{"compound": "InHgBF4", "space_group": "#12", "method": "r²SCAN+rVV10", "hole mass (at 28° from the normal to the ab plane) [m_e]": 0.19, "hole mass (along b) [m_e]": 0.35, "hole mass (at 6° from [10−1]) [m_e]": 27}
{"compound": "Al2Au6Mn", "space_group": "#12", "method": "r²SCAN", "plasma frequency [eV]": 4.63, "rms Fermi velocity [×10⁵ m/s]": 7.47, "resistivity times mean free path [×10⁻¹⁶ Ω m²]": 18.4, "lowest plasma frequency [eV]": 2.89, "highest plasma frequency [eV]": 5.91, "resistivity times mean free path along best axis [×10⁻¹⁶ Ω m²]": 11.7}
{"compound": "Zn6Pd6Y", "space_group": "#71", "method": "r²SCAN", "resistivity times mean free path along worst axis [×10⁻¹⁶ Ω m²]": 15.2}
{"compound": "HfCs2At6", "space_group": "#225", "method": "HSE06", "calculated band gap [eV]": 2.55}
{"compound": "InSHSe", "space_group": "#36", "method": "r²SCAN + spin-orbit coupling", "valence spin splitting [meV]": 0.00, "conduction spin splitting [meV]": 0.00, "conduction spin splitting coefficient α [eV Å]": 0.21}
{"compound": "Ru3CoCa2Si4", "space_group": "#115", "method": "r²SCAN", "colour CIELAB (L*)": 74, "colour CIELAB (a*)": -2, "colour CIELAB (b*)": 5, "colour CIELAB (C*)": 6}
{"compound": "BiNdRb2S4", "space_group": "#10", "method": "r²SCAN+rVV10 shifted to the HSE06 gap", "remark": "4f levels left out", "onset of direct absorption at 1 per μm [eV]": 3.05, "calculated onset above band gap [eV]": 0.35, "onset of direct absorption at 10 per μm [eV]": 3.60, "direct absorption at 589 nm [per μm]": 0.00, "efficiency of an ideal solar cell 0.5 μm thick by direct absorption [%]": 3.8}
{"compound": "NiSi2P3", "space_group": "#44", "method": "r²SCAN", "elastic constant (C11) [GPa]": 196, "elastic constant (C12) [GPa]": 48.2, "elastic constant (C13) [GPa]": 84.8, "elastic constant (C22) [GPa]": 222, "elastic constant (C23) [GPa]": 85.9, "elastic constant (C33) [GPa]": 185}
{"compound": "FeV2Se5", "space_group": "Cmcm", "method": "r²SCAN+rVV10", "nearest neighbours (Fe–Se) [Å]": 2.32, "nearest neighbours (V–Se) [Å]": 2.50}
{"compound": "ThAg5", "space_group": "F-43m", "method": "r²SCAN", "states at Fermi level with spin-orbit coupling [per eV per atom]": 0.63}
{"compound": "Au5Ca4Ba", "space_group": "#123", "method": "r²SCAN", "states at the Fermi level per eV per atom of its element (Ba 5d)": 1.00, "states at the Fermi level per eV per atom of its element (Ca 3d)": 0.59, "states at the Fermi level per eV per atom of its element (Au 5d)": 0.048}
{"compound": "NpI2Br2", "space_group": "#10", "method": "r²SCAN+rVV10 shifted to the HSE06 gap", "refractive index at 589 nm (at 44° from a)": 2.18, "refractive index at 589 nm (along b)": 2.24, "refractive index at 589 nm (at 42° from c)": 3.64}
{"compound": "HfSc5", "space_group": "#12", "method": "r²SCAN", "states at Fermi level with spin-orbit coupling [per eV per atom]": 1.28, "cohesive energy with spin-orbit coupling [eV/atom]": 4.24}
{"compound": "Sn2PdAgF11", "space_group": "#12", "method": "r²SCAN shifted to the HSE06 gap", "refractive index at long wavelengths": 1.57, "electronic permittivity": 2.47, "refractive index at 589 nm": 1.62, "birefringence at long wavelengths": 0.062, "birefringence at 589 nm": 0.103, "onset of direct absorption at 1 per μm [eV]": 2.60}
{"compound": "Sn3Te2S2", "space_group": "#12", "method": "r²SCAN+rVV10", "nearest neighbours (Sn–S) [Å]": 2.64, "nearest neighbours (Sn–Te) [Å]": 3.00}
{"compound": "Ru3FeSc2", "space_group": "#166", "method": "r²SCAN", "reflectance (450 nm) [%]": 62, "reflectance (550 nm) [%]": 67, "reflectance (633 nm) [%]": 69, "reflectance (650 nm) [%]": 69}
{"compound": "C12H10ClN3O4", "space_group": "P-1", "method": "r²SCAN+rVV10", "electrons per atom (filled shells, N 2p)": 3.1, "band centre from the valence band top (filled shells, N 2p) [eV]": -5.75, "electrons per atom (filled shells, Cl 3p)": 5.0, "band centre from the valence band top (filled shells, Cl 3p) [eV]": -3.25}
{"compound": "Al3ZnPa2", "space_group": "#194", "method": "r²SCAN", "interband ε2 (3 eV)": 16, "interband ε2 (5 eV)": 10}
{"compound": "MnRb3O4", "space_group": "#5", "method": "r²SCAN+U", "magnetic moment [μB per atom]": 0.25}
{"compound": "Rh2NiMo", "space_group": "#59", "method": "r²SCAN", "absorption of a small sphere in water (400 to 700 nm) [μm²/μm³]": 5.9, "absorption of a small sphere in water (700 to 1350 nm) [μm²/μm³]": 2.5}
{"compound": "In2SeS2", "space_group": "#164", "method": "r²SCAN+rVV10", "gap slope with pressure [meV/GPa]": -131, "calculated gap slope with log volume [eV]": 4.38, "calculated least direct gap slope with log volume [eV]": 0.51, "hydrostatic bulk modulus [GPa]": 33.4}
{"compound": "PtPd6Mg3", "space_group": "#11", "method": "r²SCAN", "states at the Fermi level per eV per atom of its element (Pd 4d)": 0.44, "states at the Fermi level per eV per atom of its element (Pt 5d)": 0.92}
{"compound": "In3Cr4Sc2C3", "space_group": "#15", "method": "r²SCAN", "mean Bader basin volume (Sc) [Å³]": 10.4, "mean Bader basin volume (Cr) [Å³]": 11.1, "mean Bader basin volume (In) [Å³]": 24.3, "mean Bader basin volume (C) [Å³]": 12.5}
{"compound": "Pd9AgSb2", "space_group": "P4/mmm", "method": "r²SCAN", "field gradient Vzz (Ag) [×10²¹ V/m²]": 1.01, "field gradient's asymmetry (Ag)": 0.00, "field gradient Vzz (Sb) [×10²¹ V/m²]": -2.50, "field gradient's asymmetry (Sb)": 0.00, "quadrupole coupling size (Sb) [MHz]": 32.9, "highest NQR line (Sb) [MHz]": 9.86}